First-principles data

## monoclinic Sr<sub>3</sub>Ir<sub>4</sub>Zn<sub>2</sub> (space group C2/m, #12)
r²SCAN results
resistivity times mean free path along worst axis: 60.9 ×10⁻¹⁶ Ω m²
spin polarisation of current: 31 %

## Ba2Cu3GaSn4 (space group P-4m2)
r²SCAN results
resistivity times mean free path along worst axis: 47.0 ×10⁻¹⁶ Ω m²

## Nb3Co8Pt (space group P3m1)
r²SCAN results
resistivity times mean free path along worst axis: 26.1 ×10⁻¹⁶ Ω m²
spin polarisation of current: 36 %

## tetragonal Y<sub>2</sub>RhZn (space group P4/mmm, #123)
r²SCAN results
resistivity times mean free path along worst axis: 14.7 ×10⁻¹⁶ Ω m²

## Ag3Zn2Al (space group Cmmm)
r²SCAN results
resistivity times mean free path along worst axis: 13.3 ×10⁻¹⁶ Ω m²

## SrY4Al5 (space group P4/mmm)
r²SCAN results
resistivity times mean free path along worst axis: 60.1 ×10⁻¹⁶ Ω m²

## tetragonal Ca<sub>5</sub>Si<sub>3</sub> (space group I4/mcm, #140)
r²SCAN results
resistivity times mean free path along worst axis: 160 ×10⁻¹⁶ Ω m²

## tetragonal Fe<sub>2</sub>Pd<sub>9</sub>Sn (space group P4/mmm, #123)
r²SCAN results
resistivity times mean free path along worst axis: 18.8 ×10⁻¹⁶ Ω m²
spin polarisation of current: 62 %

## hexagonal Zr<sub>4</sub>AuInC<sub>2</sub> (space group P-6m2, #187)
r²SCAN results
resistivity times mean free path along worst axis: 64.2 ×10⁻¹⁶ Ω m²
spin polarisation of current: 5 %

## monoclinic Zr<sub>5</sub>Co (space group Cm, #8)
r²SCAN results
resistivity times mean free path along worst axis: 28.1 ×10⁻¹⁶ Ω m²

## hexagonal Ti<sub>3</sub>Mn<sub>3</sub>GeSi<sub>2</sub> (space group P-62m, #189)
r²SCAN results
resistivity times mean free path along worst axis: 50.2 ×10⁻¹⁶ Ω m²
spin polarisation of current: 36 %

## rhombohedral BiMn<sub>4</sub>Se<sub>8</sub> (space group R-3m, #166)
r2SCAN+rVV10 results
resistivity times mean free path along worst axis: 62.6 ×10⁻¹⁶ Ω m²
spin polarisation of current: 100 %